According to band alignment in G0W0 (on r2SCAN's bands), the (113) surface of HgC3N2H6Cl2 (space group Fddd) (remark: about 0.5 eV less on a face of like energy) has a quasiparticle ionisation energy (IE) from G_0W_0 of 8.16 eV and a depth of the G0W0 conduction band minimum below the vacuum level at the most stable surface of 3.44 eV.